Simulation summary

epsilon-Ti2N in #136 (r2SCAN lattice parameters and atomic positions) was studied in LAK + Boltzmann transport with a constant relaxation time (remark: the same calculation in r2SCAN missed its lab check on Hall coefficients for a constant mean free path; so anisotropic that a polycrystal's value can lie far from the mean), where its ordinary weak-field Hall coefficient at 295 K (negative if electron-like) (field along a) equals -2.75 ×10⁻¹⁰ m³/C, its ordinary weak-field Hall coefficient at 295 K (negative if electron-like) (field along c) equals 14.7 ×10⁻¹⁰ m³/C and its ordinary weak-field Hall coefficient at 295 K (negative if electron-like) (averaged over directions) equals 3.07 ×10⁻¹⁰ m³/C.
Within LAK + Boltzmann transport with a constant mean free path, B2 IrSc (r2SCAN lattice parameters and atomic positions) (remark: the same calculation in r2SCAN missed its lab check) is found to have an ordinary weak-field Hall coefficient at 295 K (negative if electron-like) of -1.08 ×10⁻¹⁰ m³/C.
Within HSE06 + Boltzmann transport with a constant relaxation time, Hf5Ir3 in P63/mcm (r2SCAN structure) (remark: the same calculation in r2SCAN missed its lab check on Hall coefficients for a constant mean free path; so anisotropic that a polycrystal's value can lie far from the mean) is found to have an ordinary weak-field Hall coefficient at 295 K (negative if electron-like) (field along a) of -3.94 ×10⁻¹⁰ m³/C, an ordinary weak-field Hall coefficient at 295 K (negative if electron-like) (field along c) of -25.8 ×10⁻¹⁰ m³/C and an ordinary weak-field Hall coefficient at 295 K (negative if electron-like) (averaged over directions) of -11.2 ×10⁻¹⁰ m³/C.
intermetallic ScCd7 in #63 (r²SCAN meta-GGA geometry, axes labelled b, c, a from longest to shortest) was studied in r²SCAN + Boltzmann transport with a constant mean free path (remark: this method missed its lab check; the mean Hall coefficient's sign depends on the scattering that is assumed; the bands' parts of the mean Hall coefficient nearly cancel, so unequal scattering could change even its sign), where its ordinary weak-field Hall coefficient at 295 K (negative if electron-like) (field along a) equals 1.15 ×10⁻¹⁰ m³/C, its ordinary weak-field Hall coefficient at 295 K (negative if electron-like) (field along b) equals -0.391 ×10⁻¹⁰ m³/C, its ordinary weak-field Hall coefficient at 295 K (negative if electron-like) (field along c) equals 1.34 ×10⁻¹⁰ m³/C and its ordinary weak-field Hall coefficient at 295 K (negative if electron-like) (averaged over directions) equals 0.698 ×10⁻¹⁰ m³/C.